Q: What does r2SCAN+D3(BJ)-ATM+SOC give for Bi4CdSr4Zn (Cm)?
A: The energy of mixing ΔE_mix (reference states: Sr2CdBi2 and Sr2ZnBi2, both in space group Cmc21) is 2.457 meV per atom.